First-principles data

According to LDA, the (100) surface plane of GaAlAs2 [Imm2, no. 44] (9.3 Å film) (remark: doubtful: it includes the strain energy of another functional's geometry) has a surface energy σ of 0.68 J/m2.
According to BEEF-vdW, the (010) surface plane of AuAgSn2 [P2_1/m, no. 11] (4.3 Å film) (remark: doubtful: it includes the strain energy of another functional's geometry) has a surface energy σ of 0.48 J/m2.